Simulation summary

crystal	system	theory	remark	log10 of the defect diffusivity perpendicular to [010] in cm²/s at 300 °C
vacancy formed by removing one surface Si atom from Si-terminated C11b MoSi2(101)	ideal cut, lowest-energy termination	RPBE + transition-state theory with r2SCAN vibrations	the same calculation in r2SCAN missed its lab check on pure metals' adatoms; this ideal face wouldn't be stable in equilibrium	-12.8